PBEsol run on Sn2Co4YGe4(001) (I-42m, no. 121), slab thickness = 8.3 Å finished: work function φ = 4.84 eV
HSE06 run on Ta3HfSi2(110) (Fmm2, no. 42), slab thickness = 6.6 Å finished: work function φ = 3.89 eV
r²SCAN run on Ti2NbC3(10-10) (P-3m1, no. 164), slab thickness = 8.0 Å finished: work function φ = 3.99 eV
r²SCAN run on In3Zn2, (100) slab, approximately 11 Å thick, with Ga on the outermost In sites finished: work function φ = 4.33 eV